First-principles data

PBEsol+DMFT gives ordered ScZr₀.₅Ti₀.₅Co₂ (No. 123) (+3.6% (100) biaxial strain) a largest paramagnetic-state d-shell local moment at long times of 0.463 Bohr magnetons, a largest equal-time local magnetic moment of any d shell of 1.629 Bohr magnetons and a quasi-particle mass in units of the bare band mass of 1.770.

vdW-DF-C09 predicts that Ti₅MoRu₄ intermetallic (No. 123) has a near-Fermi-level density of states (DOS, window half-width ≈ 0.2 eV) of 0.546 states/eV per atom.

mBEEF predicts that Mn₄SnSb₃ (manganese tin antimonide) (No. 187) (moments aligned in the same direction) has a highest spin moment of any atom of 3.389 Bohr magnetons.

mBEEF predicts that MnPd2PtNi4 (P4/mmm) has a net spin moment of 1.0 μB/atom.